L12 Pt₃Ag, substitutional scandium impurity at the platinum site (ScPt), on 1 of 24 sublattice sites; HSE06; substitution energy: -3.91 eV
Au5Sn (R32), In substituting for Au (next to 10 Au and 2 Sn), 1 in 20; PET-OMAD-S (machine-learned potential); substitution energy: -0.24 eV
MgCu2SiSe4 (Pmn21), Bi substituting for Si, 1 in 4; PET-OMat-S (machine-learned potential); substitution energy: 1.25 eV
Mg₃Y₃Cu₂Zn (P31m), substitutional iron impurity at the copper site (FeCu), on 1 of 6 sublattice sites; PBEsol; substitution energy: 0.87 eV